At the r²SCAN+rVV10 level, tricarbonyl(cycloheptatriene)molybdenum adsorbed on a full inhibitor layer of bis(dimethylamino)dimethylsilane (bound by SiMe2(NMe2)2 + H* → SiC4H12N* + C2H7N; 2.1 per nm²) on a-SiO<sub>2</sub> (4.1 OH/nm²) (1.45 nm² cell) (remark: one patch of a glass that a learned potential made; the slab has a lower form) shows a shortest distance from the molecule's H to the surface's O of 2.36 Å, a height of the precursor's Mo above the undisturbed layer's top heavy atom of 1.5 Å and a net Bader charge of the adsorbed molecule of -0.02 e.